Computed values

Calculations on Al substituting for Si in beta-silicon nitride (dopant: Al, 16.7%) with RPBE (remark: doubtful: the moment doesn't fit the electron count, so bands are partly filled on this k-mesh) yield a net spin magnetic moment per cell of 0.523 μB and a maximum local spin moment of 0.158 μB.

Calculations on neutral interstitial F in lonsdaleite (carbon) (72 atoms per supercell) with PBEsol (remark: doubtful: the moment doesn't fit the electron count, so bands are partly filled on this k-mesh) yield a net spin magnetic moment per cell of 0.703 μB and a maximum local spin moment of 0.066 μB.

With r2SCAN, we obtain for a neutral vacant Sc site (site 1 of 2) in N5 Sc4 Y1 (C2/m, #12) (30 atoms per supercell) (remark: doubtful: the moment doesn't fit the electron count, so bands are partly filled on this k-mesh) a net spin magnetic moment per cell of 1.835 μB and a maximum local spin moment of 0.305 μB.

With PBE, we obtain for Bi substituting for Se in Mg4SSeTe2 (Pm) (1 in 4) (remark: doubtful) a net spin magnetic moment per cell of 0.333 μB and a maximum local spin moment of 0.096 μB.

Calculations on P substituting for O (site 4 of 4) in MgTa2O6 (magnesium tantalate) (Pmn2_1, #31) (substituted fraction x = 1/24) with PBEsol yield a net spin magnetic moment per cell of 1 μB and a maximum local spin moment of 0.321 μB.

Calculations on Sn substituting for As in As2 Ge1 K2 (C2/c, #15) (substituted fraction x = 1/12) with PBE yield a net spin magnetic moment per cell of 1 μB and a maximum local spin moment of 0.162 μB.

Calculations on a neutral Ge vacancy (next to 2 Ge and 2 Si) in Ge3Si (P-4m2) (32-atom cell) with r2SCAN (remark: doubtful) yield a net spin magnetic moment per cell of 0.365 μB and a maximum local spin moment of 0.094 μB.

Calculations on a neutral vacant N site (site 2 of 4) in alpha-germanium nitride (28 atoms per supercell) with BLYP (remark: doubtful) yield a net spin magnetic moment per cell of 0.407 μB and a maximum local spin moment of 0.020 μB.

Calculations on the neutral O self-interstitial in NiO (nickel oxide) (R-3m, #166) (28 atoms per supercell) with PBEsol yield a net spin magnetic moment per cell of 0.001 μB and a maximum local spin moment of 1.219 μB.

With PBE, we obtain for I substituting for Se (site 1 of 3) in a sheet of As2Se3 (arsenic triselenide) (dopant: I, 16.7%) (remark: doubtful) a net spin magnetic moment per cell of 0.333 μB and a maximum local spin moment of 0.105 μB.

With TPSS, we obtain for a neutral vacant Cl site in LiCl (lithium chloride) (Immm, #71) (32-atom supercell at +1.6% (110) epitaxial strain) a net spin magnetic moment per cell of 1 μB and a maximum local spin moment of 0.010 μB.

Calculations on C substituting for O in rutile hafnium oxide (P4_2/mnm, #136) (substituted fraction x = 1/16) with r2SCAN yield a net spin magnetic moment per cell of 2 μB and a maximum local spin moment of 0.742 μB.